At the DFT (r2SCAN) level, Zn8TeSe7 (F-43m, cubic) (remark: without LO-TO splitting) shows a highest-frequency Γ mode without LO–TO splitting of 212 cm⁻¹.
According to DFT (r2SCAN), A15 RhNb3 (remark: without LO-TO splitting) has a highest-frequency Γ mode without LO–TO splitting of 299 cm⁻¹.
At the r²SCAN+rVV10 level, Ga2Mg2Te5 (P-3m1, trigonal) (remark: without LO-TO splitting) shows a highest-frequency Γ mode without LO–TO splitting of 272 cm⁻¹.
According to DFT (r2SCAN), Bi6MoO12 (R-3) (remark: without LO-TO splitting) has a highest-frequency Γ mode without LO–TO splitting of 771 cm⁻¹.